DFT results

V3O4F2 [P-1] was studied in HSE06 hybrid DFT, where its theoretical direct band gap equals 1.82 eV.